{"compound": "TaSn₂Pt₂Se₁₀", "space_group": "C2/m, monoclinic", "method": "r2SCAN+D3(BJ)", "lattice constant a [Å]": 32.03, "length of lattice vector b [Å]": 3.744, "unit-cell parameter c [Å]": 5.948, "calculated density [g/cm^3]": 7.442, "avg. NN distance rNN [Å]": 2.571, "conventional-cell β [deg]": 90.48}